Calculated properties

SrCu2O4 (I4_1/a), under +1.2% shear between [110] and [001] / r2SCAN meta-GGA (remark: doubtful: two programs disagree under PBEsol) / electron effective mass: 5.91 electron masses
C7H7IN2S (P-1), under 2 GPa pressure / r2SCAN+D4 / electron effective mass: 2.40 electron masses
PNbO4 (C2/c) / r2SCAN meta-GGA / electron effective mass: 0.89 electron masses
GaSiO3 (P-31m), under +0.75% shear between [1-100] and [0001] / HLE17 / electron effective mass: 0.42 electron masses
InScZnO4 (R3m), (0001) biaxial strain, ε = -2% / optB86b-vdW / electron effective mass: 0.27 electron masses
C4H6N6Se3 (C2/c) / DFT-LDA (remark: doubtful) / electron effective mass: 5.86 electron masses
Cd2HgZnS4 (Pm), (001) in-plane biaxial strain of +3%, no out-of-plane cell relaxation / GLLB-SC / electron effective mass: 0.14 electron masses
coesite (SiO2), (100) biaxial strain, ε = -1% / mBJ / electron effective mass: 0.53 electron masses; vs lab value: SiO2 (amorphous): electron mass = 0.5 m_e (film, tunnelling effective mass, thermally grown thin oxide, Fowler-Nordheim tunnelling)
In3Al2Ga2N2As5 (Cm) / AK13 / electron effective mass: 0.08 electron masses
Al4B3P7 (Imm2) / TASK / electron effective mass: 0.35 electron masses
Rb2SnBr2I2 (I4/mmm), in the Rb2GeBr2I2 lattice / LAK / electron effective mass: 0.16 electron masses
RbHg2ScTe4 (I222) / DFT (PBEsol) / electron effective mass: 0.48 electron masses
Ba2OTe (P4/nmm) / DFT (PBEsol) / electron effective mass: 0.35 electron masses
LaAlS3 (R-3c) / DFT (PBEsol) / electron effective mass: 0.75 electron masses
BeMnTe2 (I-42d) / DFT (PBEsol) (remark: doubtful: two programs disagree under PBEsol) / electron effective mass: 1.37 electron masses
SbS2 (C2/m), +3% biaxial strain in the (001) plane, other dimensions held / rev-vdW-DF2 / electron effective mass: 0.56 electron masses
BaCaZnS3 (Cmcm) / HLE16 / electron effective mass: 0.63 electron masses
BiSbSe3 (P-1) / r2SCAN meta-GGA (remark: doubtful) / electron effective mass: 0.17 electron masses
LuInSe2 (R3m) / r2SCAN meta-GGA / electron effective mass: 0.41 electron masses
Cs2FeSe2O6 (R-3m) / r2SCAN meta-GGA (remark: doubtful) / electron effective mass: 4.41 electron masses
SnPbCd2Br4I4 (P-1), (100) biaxial strain, ε = +0.75% / r2SCAN+rVV10+SOC / electron effective mass: 0.63 electron masses
AgBC4PN3 (R3m) / vdW-DF3-opt1 / electron effective mass: 3.32 electron masses
YAgSe2 (C2/m) / GLLB-SC / electron effective mass: 0.23 electron masses
Ba2BiPO6 (Fm-3m) / r2SCAN meta-GGA / electron effective mass: 0.42 electron masses